DFT results

DFT (LDA) gives BiSbTe3 (space group P2/m, no. 10) an alloy formation enthalpy from the R-3m parent compounds Sb2Te3 and Bi2Te3 of 2.350 meV/atom, an arithmetic mean of the Voigt and Reuss shear moduli of 24.67 GPa, a Hill-averaged Young's modulus of 61.48 GPa, a maximum phonon frequency at Γ (simulation cell) of 156.3 cm^-1 and an isotropic Poisson ratio (VRH) of 0.246.